r2SCAN gives Fe₂Ra₂OS₂F₂ [I4/mmm, tetragonal] a maximum on-site magnetic moment of 3.29 μ_B, a volume magnetization μ_0M of 0.00 T and a ferromagnetic stabilization energy relative to the lowest competing magnetic order of -39 meV per magnetic atom. r2SCAN gives Ga₇Ni₂Ce [Cmcm, orthorhombic] (remark: the magnetic order is undecided) a magnetic moment per atom of 0.00 μB per atom. r2SCAN+U gives TiCoAs₂O₆ [I4̄2d, tetragonal] a computed band gap E_g of 2.82 eV. r2SCAN predicts that Na5AuI4 [I4/mmm] has a magnetic moment per atom of 0.00 μB per atom.